When the band of the torsion of OH bonded to Si (the lower in wavenumber of 2 such; one mode per cell) at the reacting site after the step O-H* + SiMe3(NEt2) → O-SiMe2(NEt2)* + CH4 on Q³ α-cristobalite SiO₂(101) surface (4.9 SiOH nm⁻²) (1.6 nm² cell) is calculated with GGA-PBEsol (remark: not checked against measurements; the product may have lower forms; less sure, as it couples to atoms that were held; rough, from few k-points), the infrared band strength per cell, summed over the two in-plane axes is 140 km/mol.
When the band of the N-H stretch of hydrogen-bonded NH2 bonded to Hf and Si (the higher in wavenumber of 2 such; one mode per cell) at the reacting site after the step N-HfCl(NH2)2* + NH3 → N-Hf(NH2)3* + HCl (earlier: HfCl4 binds at N-H and loses Cl as HCl, then NH3 replaces the grafted group's Cl with NH2, releasing HCl (twice)) on β-Si₃N₄(0001) (NH₂: 6.0 nm⁻², NH: 6.0 nm⁻²) (1.5 nm² cell) is calculated with r²SCAN+rVV10 (remark: not checked against measurements; the product may have lower forms), the infrared intensity per cell for polarization perpendicular to the surface is 14 km/mol.
When the band of the Si-H stretch of SiH bonded to three Si (one mode per cell) at the reacting site after the step SiH4(g) → SiH3* + H* (at neighbouring atoms of two dimers in one row (bare Si and bare Ge)) on adsorbate-free Si(001)-(2x1) (2.4 nm² cell) is calculated with r²SCAN+rVV10 (remark: not checked against measurements; the product may have lower forms), the infrared intensity per cell for polarization perpendicular to the surface is 11 km/mol.